Computed values

With r²SCAN and r²SCAN+rVV10, we obtain for IO2F [P212121] a largest electro-optic tensor element rij of 9.60 pm/V, a maximum electro-optic figure of merit n³r of 79.1 pm/V and a largest n³r divided by the dielectric constant along the field of 7.03 pm/V.
Calculations on wurtzite magnesium sulfide with r2SCAN yield a largest electro-optic tensor element rij of 1.59 pm/V, a maximum electro-optic figure of merit n³r of 11.8 pm/V and a largest n³r divided by the dielectric constant along the field of 1.76 pm/V.
With r2SCAN, we obtain for trigonal Sr₃Ga₃SbSi₂O₁₄ [P321] a largest electro-optic tensor element rij of 0.76 pm/V, a maximum electro-optic figure of merit n³r of 4.16 pm/V and a largest n³r divided by the dielectric constant along the field of 0.39 pm/V.
Calculations on tetragonal CuBe₂GaS₄ [I4̄2m] with r2SCAN yield a largest electro-optic tensor element rij of 0.43 pm/V, a maximum electro-optic figure of merit n³r of 6.38 pm/V and a largest n³r divided by the dielectric constant along the field of 0.76 pm/V.